Simulation summary

## amorphous InGaZnO4 of low density (5.53 g/cm³), O atom (neighbours Ga at 1.81 Å (which has 4 O), Ga at 1.90 Å (4 O), In at 2.14 Å (6 O)), defect-free, quenched sample 1, 1 eV broadening, energy scale calibrated to ZnO's measured peak
r2SCAN with a full core hole results
remark: not checked against measurements; a learned potential made the glass
cross section at the 1st of 4 maxima in the O K-edge NEXAFS spectrum: 0.92 Mb
O K-edge absorption cross section at the 2nd of 4 peaks: 1.17 Mb
peak absorption cross section σ_peak at the oxygen K edge (3rd peak out of 4): 0.76 Mb
O K-edge absorption cross section at the 4th of 4 peaks: 0.34 Mb